Computed values

Crystal & System & Functional & Remark & Mixing enthalpy ΔH_mix with respect to InTe and InS in the same 2D structure [meV per atom] \\
\hline
In6TeS5 & sheet & PBEsol & doubtful: the cell and its end members may not have kept one structure & 7.592 \\